Se–Pd pair (neutral atoms, isolated), lowest electronic state found, head-on collision, vs. center-of-mass energy by scalar-relativistic Hartree-Fock (remark: not checked against measurements) => r_min at 1 eV 1.911 Å, r_min at 3 eV 1.796 Å, r_min at 10 eV 1.595 Å, r_min at 30 eV 1.374 Å, r_min at 100 eV 1.119 Å, r_min at 300 eV 0.891 Å
substitutional W on an In site with added H near the amorphous Al2O3/amorphous In3GaZn2O8 interface, in the amorphous In3GaZn2O8, 0.3 Å away from interface 1 by HSE06 (remark: one site in one model) => net spin moment of the cell at charge +2 0.00 μB
cubic AlP [F-43m], interstitial-type Frank partial dislocation, b = 1/3⟨111⟩, line direction ⟨110⟩, stacking fault on (111), lowest-energy core structure found, dislocation dipole array with core separation 19 Å by r²SCAN (remark: not checked against measurements) => lower end of the bond-angle range at the Al core 83 deg, max. bond angle, Al dislocation core 138 deg, minimum relative change in atomic Voronoi volume at the Al core, relative to bulk -10.0 %, max[(V_Voronoi − V_bulk)/V_bulk] over atoms at the Al core 11.3 %
HfZrO4 [P-1], Si on O's site, an ordered alloy, on the 2i site with 1 Hf + 2 Zr + 1 O neighbours at a mean 2.20 Å by r²SCAN with HSE06 band edges (remark: a further charge may be stable) => highest stable charge q 6 e, lowest stable defect charge state -2 e
perovskite CaHfO3, stress-free, space group Pnma by r²SCAN+rVV10 (remark: not checked against measurements) => shortest pseudocubic lattice constant 3.971 Å, middle pseudocubic lattice constant 3.980 Å, longest pseudocubic lattice constant 3.980 Å, unit-cell volume per formula unit (V/Z) 62.87 Å^3, maximum atomic displacement from ideal positions 0.62 Å
fluorinated silicate glass (SiOF) containing 7 at.% F (Si36F8O68 cell), one HCl molecule, bottleneck of one cell, ring atoms: 11 Si and 11 O, center to nearest atom of unperturbed glass: 2.2 Å, shortest contact: 2.31 Å for H–F by transition-state theory on r²SCAN+rVV10 (remark: not checked against measurements; the glass is a bond-switching model; may hold only below about 10^5 Pa; uncertain by an order of magnitude or more; a real film may be far more permeable) => cell-specific log10 permeability (mol/(m s Pa), dilute gas, T = 25 °C) -25.9
Mo(110) with half a monolayer of O adsorbed at three-fold hollows in a (2×1) pattern, C atom (in C8H10O2Ru; bonded to 2 H, C and Ru; one of 2 alike) of reacted tricarbonyl(2,3-dimethylbutadiene)ruthenium (split into C8H10O2Ru (on Mo and O) and CO (on Mo)), at a coverage of 0.89/nm² by PBEsol ΔSCF on r²SCAN+rVV10 geometries (remark: its lab check passed, but had no case like this; other products may be lower) => C 1s binding energy (referenced to the Fermi level, calibrated to one measured line) 283.97 eV
*Hf(NH3)Cl4 → *Hf(NH2)Cl4 + *H on the Hf/N-terminated HfN(100) facet by RPBE//rev-vdW-DF2 (remark: the program warned about an electronic state; a much lower path may exist) => barrier height from the adsorbed reactant to the transition state 1.72 eV
AlMe2(OiPr) adsorbed on bare bixbyite Y2O3(111), molecular adsorbate, areal density 0.52 nm⁻² by r²SCAN+rVV10 => net charge of the adsorbed species by Bader partitioning -0.01 e, adsorbate-induced shift of the vacuum level 0.03 eV
substitutional S on Ti sites at the (131) twin boundary in C54 TiSi2, 2.74 solute atoms per nm², with a the shortest axis and c the longest by PBEsol + Landauer transport (remark: the same calculation in r2SCAN missed its lab check on pure metals' clean boundaries; the solute changed the boundary's structure; may not be converged) => increase in resistance-area product over the clean boundary 0.16 fΩ m², specific resistance 2.08 fΩ m², R̄ 56.4 %, G/A (Landauer) 0.2713 ×10¹⁵ S/m²
amorphous 1:3:2 indium-gallium-zinc oxide, O atom (bonded to 1 In, 1 Ga and 2 Zn; 3.64 Å from the defect) at interstitial H (charge -1; as H on metal; nearest metals Zn at 1.6 Å, Ga at 1.8 Å, Zn at 2.8 Å, Zn at 2.9 Å and Ga at 2.9 Å) by HSE06 on r²SCAN geometries (remark: such values missed their lab check; a learned potential made the glass; usually not the lowest form at this charge) => ¹⁷O C_Q -4.01 MHz
gaseous MnBr(CO)4, name: bromotetracarbonylmanganese by ωB97X-D3(BJ) => d(Mn–Br) 2.359 Å, minimum Mn–C distance between central atom and ligand 1.815 Å, longest centre–ligand distance r_max(Mn–C) 1.889 Å, smallest bromine–manganese–carbon angle 87 deg, maximum Br–Mn–C valence angle 135 deg, C-Mn-C bond angle (min.) 91 deg
surface reaction SiBr* + H* → HBr* + Si* on the Si-terminated NbSi2(10-12) surface by optB88-vdW//rev-vdW-DF2 (remark: the same calculation in rev-vdW-DF2 missed its lab check; the saddle has no imaginary mode on a rigid slab) => reaction barrier referenced to the separately adsorbed reactants 1.88 eV
thermal ALD of NiAl on Al/Ni-terminated NiAl(110) from Ni(tmeda)Cl2, then AlH(CH3)2, doses: 10 Pa for 2 s then 100 Pa for 10 s, with 5 s purges, tmeda: tetramethylethylenediamine by a mean-field microkinetic model on rev-vdW-DF2 (worse than guessing on published processes) (remark: this model missed its lab check; the model has no sink for the precursor's carbon, so any that stays limits growth; saturation is unsure, as dense layers rebuild the surface; no growth of NiAl, with solid C favoured; that may be false, as this functional puts deposition too far uphill) => net per-cycle Al growth at 100 °C 0.00 atoms/nm², net per-cycle Ni growth at 100 °C 0.00 atoms/nm²
freestanding (101)-oriented tetragonal Hf0.5Zr0.5O2 (P42/nmc) thin film with a thickness of 6 cation layers, indexed on a 3.6 × 3.6 × 5.2 Å cell, Hf and Zr in alternate planes, bare, doped with 2 Y for Hf and 1 O vacancy per 45 Å² cell, dopants in the middle layers by one-shot HSE06 on r²SCAN+rVV10 orbitals and geometries (remark: not checked against measurements; the doped film is only metastable; the k-mesh can miss a band edge) => ionisation energy on the higher-vacuum-level side 7.89 eV, ionization potential (IP) at the face with the lower vacuum level 7.41 eV, higher-vacuum-level-side electron affinity 2.55 eV, χ (surface with lower E_vac) 2.07 eV, computed electronic band gap (counting any surface states) 5.3 eV
amorphous 1:1:2 indium-gallium-zinc oxide, O atom (bonded to 2 In and 2 Zn; 3.79 Å from the defect) at interstitial H (charge +1; as a hydroxyl; nearest metals In at 2.5 Å, Zn at 2.5 Å, Zn at 2.5 Å, Ga at 2.9 Å and In at 3.2 Å) by r²SCAN (remark: not checked against measurements; a learned potential made the glass; without the cell's charged background, about 0.2 eV higher per unit of positive charge; with the core hole its sign may differ) => initial-state oxygen 1s core-electron binding energy minus its mean value in the film without defects -0.06 eV, change in the atom's initial-state O 1s binding energy on introducing the defect 0.14 eV
self-standing TiO2(111) film of 4 cationic layers derived from the bulk brookite structure, 9.2 x 5.4 x 5.1 Å reference cell for hkl, uncovered surfaces by one-shot HSE06 on r²SCAN+rVV10 orbitals and geometries (remark: not checked against measurements; the k-mesh can miss a band edge) => E_vac − E_VBM averaged over both surfaces 8.30 eV
amorphous SiO2 with 4.1 OH per nm², reaction O-H* + Ru(EtCp)(dmpd) → O-Ru(EtCp)* + Hdmpd (Ru(EtCp)(dmpd) = (2,4-dimethylpentadienyl)(ethylcyclopentadienyl)ruthenium) at a full inhibitor layer of bis(dimethylamino)dimethylsilane (bound by SiMe2(NMe2)2 + H* → SiC4H12N* + C2H7N; 2.1 per nm²), less one molecule per cell,, 1.45 nm² cell, gas at 10 Pa by transition-state theory on ωB97M-V//r²SCAN+rVV10 (remark: not checked against measurements; from a constrained structure, not a true saddle; one patch of a glass that a learned potential made; the reference layer relaxed to a lower form; the slab has a lower form; with estimated vibrations) => log₁₀ of the net reaction rate per surface site (s⁻¹) at 150 °C, side reactions ignored -5.7, log₁₀ of the net reaction rate per surface site (s⁻¹) at 250 °C, side reactions ignored -4.0, log₁₀ of the net reaction rate per surface site (s⁻¹) at 350 °C, side reactions ignored -3.4
breakup of the free negative ion InCl(OH)2⁻ into In(OH)2⁻ and Cl fragments by ωB97M-V//ωB97X-D3(BJ) (remark: not checked against measurements) => fragmentation energy at 0 K 3.10 eV
amorphous In-Ga-Zn oxide (In:Ga:Zn = 1:4:1), Ga atom (bonded to 6 O at 1.91 to 2.33 Å), defect-free, quenched sample 1 by r²SCAN with semicore states (remark: such values missed their lab check; a learned potential made the glass) => ⁷¹Ga quadrupole coupling constant (C_Q) -14.3 MHz
amorphous Si3N4 with 4.3 NH2 and 4.3 NH per nm², reaction CF3COOH → C2O2F3* + H*, 1.16 nm² cell, gas at 10 Pa by transition-state theory on r²SCAN+rVV10 (remark: this method missed its lab check on sticking probabilities; its edge-sharing tetrahedra may be unusually reactive; no saddle was found; one patch of a glass that a learned potential made; the product can fall back, so it assumes a further step that takes 1 s; the slab has a lower form) => log₁₀ of the net reaction rate per surface site (s⁻¹) at 150 °C, side reactions ignored 2.6, log₁₀ of the net reaction rate per surface site (s⁻¹) at 250 °C, side reactions ignored -0.5, log₁₀ of the net reaction rate per surface site (s⁻¹) at 350 °C, side reactions ignored -2.6, log₁₀ of the net reaction rate per surface site (s⁻¹) at 450 °C, side reactions ignored -4.1
an adlayer of SiH on Ni/Si-terminated NiSi(111), 1.16 nm² cell by r²SCAN+rVV10//rev-vdW-DF2 (remark: not checked against measurements) => E_form per adsorbate (mean, 0.9 nm⁻², reference states SiH4(g), H2(g)) -1.21 eV, E_form per adsorbate (mean, 2.6 nm⁻², reference states SiH4(g), H2(g)) -1.22 eV, E_form per adsorbate (mean, 7.8 nm⁻², reference states SiH4(g), H2(g)) -0.52 eV, E_form per adsorbate (mean, 10.4 nm⁻², reference states SiH4(g), H2(g)) -0.41 eV, E_form per adsorbate (mean, 12.1 nm⁻², reference states SiH4(g), H2(g)) -0.32 eV
romarchite (SnO), As interstitial, dopant-favourable growth limit, μ_As − μ_As(elemental) = -0.2 eV by r²SCAN+rVV10 with HSE06 band edges (remark: an unsure finite-size correction; a lower state may be missing; not checked against measurements) => E_form at the VBM (q = +1) 3.21 eV, E_form at the VBM (q = 0) 3.01 eV, E_form at the VBM (q = -1) 3.16 eV, formation energy for E_F in the middle of the band gap 3.01 eV
electron-attachment-induced fragmentation of vapor-phase NCO into CN⁻ and neutral O, parent molecule: the neutral radical of the isocyanato ligand by CCSD(T)//ωB97X-D3(BJ) (remark: not checked against measurements) => thermochemical onset at 0 K 1.83 eV